First-principles data

- ZrV2O4 (Imma, orthorhombic): DFT-HSE06 total magnetic moment per atom 0.00 μ_B/atom
- Al4NAs2Sb (I-4), on the lattice of Ga4NAs2Sb: HSEsol+SOC calculated smallest direct gap 0.640 eV